First-principles data

hydroxylated (101) face of α-cristobalite SiO₂ with 4.9 OH nm⁻² present as single silanols, band of the bend of OH bonded to Si (mixed with the Si-O stretch of OH bonded to Si; motion of the slab's own bonds; 2 modes per cell) at the reacting site before the step O-H* + SiMe2(NMe2)2 → O-SiMe(NMe2)2* + CH4, lateral cell size 1.6 nm²
functional: rev-vdW-DF2
remark: such values missed their lab check in r2SCAN+rVV10
ω_harm (intensity-weighted mean): 976 cm-1

Si (001) (2×1 phase, H-capped elsewhere), band of the Si-B stretch of BH2 bonded to Ge and Si (one mode per cell) at the reacting site after the step BH3(g) → BH2* + H* (at the two atoms of one dimer (bare Si and bare Ge)), lateral cell size 2.4 nm²
functional: rev-vdW-DF2
remark: other bonds also changed, which the equation doesn't show; the product may have lower forms
wave number (harmonic): 473 cm-1

aminated monoclinic HfO2(001), with 3.8 bridging NH2 and 3.8 bridging OH per nm², band of the bend of OH bonded to two Hf (the 2nd highest in wavenumber of 3 such; one mode per cell) at the reacting site after the step N-H* + HfCl4 → N-HfCl3* + HCl, 1.1 nm² cell
functional: DFT-PBEsol
remark: such values missed their lab check in r2SCAN+rVV10; the product may have lower forms
wave number (harmonic): 1224 cm-1

β-Si₃N₄(0001) surface terminated with 6.0 NH₂ and 6.0 NH per nm², band of the scissor of NH2 bonded to Hf and Si (one mode per cell) at the reacting site after the step N-Hf(NH2)(NEtMe)2* + NH3 → N-Hf(NH2)2(NEtMe)* + HNEtMe (earlier: Hf(NEtMe)4 binds at N-H and loses NEtMe as HNEtMe, then NH3 replaces the grafted group's NEtMe with NH2, releasing HNEtMe), lateral cell size 1.5 nm²
functional: r2SCAN+rVV10
remark: such values missed their lab check in r2SCAN+rVV10; the product may have lower forms
wave number (harmonic): 1579 cm-1
harmonic frequency with H replaced by D: 1171 cm-1

InGaZnO₄ (amorphous, surface OH: 6.9 nm⁻²), band of the Ga-O stretch of OH bonded to Ga (one mode per cell) at the reacting site after the step O-AlCl2* + H2O → O-AlCl(OH)* + HCl (earlier: AlCl3 monomer binds at O-H and loses Cl as HCl), lateral cell size 1.2 nm²
functional: DFT-PBEsol
remark: such values missed their lab check in r2SCAN+rVV10; one small patch, and a learned potential made the glass; the product may have lower forms
wave number (harmonic): 583 cm-1

Ru(0001) covered by a quarter monolayer of hcp-hollow O in a (2×2) structure, band of the rock of CH3 bonded to N (mixed with the antisymmetric N-C stretch of CH3 bonded to N; the 2nd highest in wavenumber of 3 such; 12 modes per cell) at the reacting site after the step Hf(NMe2)4 → Hf(NMe2)3* + NMe2*, lateral cell size 1.0 nm²
functional: DFT-PBEsol
remark: such values missed their lab check in r2SCAN+rVV10; the product may have lower forms
ω_harm (intensity-weighted mean): 1074 cm-1

pristine Ir(111) slab, gain peak (mostly the antisymmetric deformation of CH3 bonded to C) in the infrared difference spectrum (after less before, reacting groups only, field normal to the surface, 20 cm-1 line width) of the step ZnEt* → Zn* + Et* (earlier: ZnEt2 dissociates at its bond to Et), lateral cell size 1.0 nm²
functional: r2SCAN+rVV10
remark: such values missed their lab check in r2SCAN+rVV10; noisy force constants; the product may have lower forms
wave number (harmonic): 1446 cm-1

GaN(10-10), with one NH2 on each top Ga and one H on each top N, band of the wag of NH2 bonded to Ga (mixed with the Ga-N stretch of NH2 bonded to Ga; the lower in wavenumber of 2 such; one mode per cell) at the reacting site after the step N-H* + HfCl4 → N-HfCl3* + HCl, 1.0 nm² cell
functional: rev-vdW-DF2
remark: the product may have lower forms; less sure, as it couples to atoms that were held
wave number (harmonic): 566 cm-1